Within r2SCAN, with a core hole, KTa2Te4 in C2/m, #12 (element: Te) is found to have a mean Te 3d5/2 core-level binding energy from core-hole calculations of 572.06 eV and a span of 3d5/2 XPS binding energies over all tellurium sites of 0.12 eV.